CdMn12Al7Si11O44(AsO4) in P1 was studied in r2SCAN+U, where its bulk modulus K equals 169 GPa. Li₈Hf₁₆N₂₁ in C2/m was studied in r²SCAN, where its net magnetization equals 0.00 μ_B/atom. Within r²SCAN, NiPt₂Sn₆ in Immm is found to have a shear modulus of 30 GPa and a Young modulus of 83 GPa. LiZn₂Ta₂F₁₅ in P2/c was studied in r²SCAN, where its net magnetization equals 0.00 μ_B/atom. Within r²SCAN, YPd₅Ag₂Hg₂ in Cmmm is found to have a heat of formation of -0.41 eV per atom. Within r2SCANh, Cu₄TiTe₄ in I-42m is found to have a calculated band gap of 1.58 eV. Within r2SCAN+rVV10, the (211) surface of Y4Ag2Sb in I-42d is found to have an E_surf of 1.19 J/m^2. Within r2SCAN+rVV10, NiFeTh₃N₅ in C2/m is found to have a bulk modulus K of 204 GPa. the (100) Au₃VTe₄ surface in P-43m was studied in r2SCAN+rVV10, where its E_surf equals 0.43 J/m^2. Within r²SCAN, Ca7GeNb8F48 in R3m (remark: the magnetic order is undecided) is found to have a net magnetization of 0.12 μ_B/atom. Within r²SCAN, CsNdS₂ in P6₃/mmc is found to have a heat of formation of -2.11 eV per atom. Within G0W0@r2SCAN, Ac₂O₂S in P-3m1 is found to have a minimum over k of Ec(k) − Ev(k) in r2SCAN-based G0W0 of 4.80 eV and an offset of the smallest direct gap above the band gap in G0W0 starting from r2SCAN of 0.17 eV. Within r²SCAN, the (110) perovskite CaSnO₃ surface is found to have an E_surf of 1.44 J/m^2. Within r2SCAN+rVV10, B4AsP3 in P3m1 is found to have a shear modulus of 164 GPa and a Young modulus of 370 GPa. Within HSE06+D3, ScAlTeS₂ in C2/m is found to have a mean atomic volume of 23.9 Å³ per atom. The (0001) surface of Na8Si(SO4)6 in P-3 was studied in r2SCAN+rVV10, where its semilocal IP equals 7.05 eV and its electron affinity at the semilocal level equals 0.97 eV.